the indium gallium aluminum phosphide InGa3Al2P6 (P-4m2, No. 115) ((110) biaxial strain, ε = -3%) was studied in PET-OMat-S (machine-learned potential), where its average volume per atom equals 21 A^3/atom.